Simulation summary

| compound | case | theory | remark | log₁₀[r(1 Torr, 25 °C)/s⁻¹] for reaction from the gas phase (r per free site) | log₁₀[r(1 Torr, 250 °C)/s⁻¹] for reaction from the gas phase (r per free site) | log₁₀[r(1 Torr, 600 °C)/s⁻¹] for reaction from the gas phase (r per free site) | log10 k (k in s⁻¹, reaction from the adsorbed state, 25 °C) | log10 k (k in s⁻¹, reaction from the adsorbed state, 250 °C) | log10 k (k in s⁻¹, reaction from the adsorbed state, 600 °C) |
|---|---|---|---|---|---|---|---|---|---|
| amorphous SiO2 surface with 4.1 fluorine atoms per square nanometer | etch step (*O)3SiF + COF2(g) → (*O)2SiF2 + *OCOF (COF2 breaking the Si-O back bond), at the Si that starts bonded to F at 1.56, O at 1.61, O at 1.62 and O at 1.64 Å, whose 1.64 Å bond breaks, 1.45 nm² cell | transition-state theory on HSE06-D3(BJ)//r2SCAN+rVV10 | r2SCAN+rVV10 missed its lab check on barriers; one patch of a glass that a learned potential made; one site of one small amorphous model; the surface is metastable, as it has a lower form | -28.5 | -16.0 | -9.2 | -21.5 | -7.4 | 0.1 |